DFT results

At the DFT (PBEsol) level, Sc3As2S (Immm) (under biaxial strain of -1% in the (100) plane) (remark: without LO-TO splitting) shows a maximum zone-center phonon frequency (no LO-TO splitting) of 298 cm⁻¹.

According to r2SCAN meta-GGA, Ca2La4CoNi3 (Cm) (under biaxial strain of +1% in the (001) plane) (remark: without LO-TO splitting) has a maximum zone-center phonon frequency (no LO-TO splitting) of 165 cm⁻¹.

At the HSE06 hybrid DFT level, PtCu2Zn3 (P4/mmm) (remark: without LO-TO splitting) shows a maximum zone-center phonon frequency (no LO-TO splitting) of 204 cm⁻¹.

At the r2SCAN meta-GGA level, BaSr3SbBr5 (Imm2) (-0.8% biaxial strain in the (010) plane) (remark: without LO-TO splitting) shows a maximum zone-center phonon frequency (no LO-TO splitting) of 153 cm⁻¹.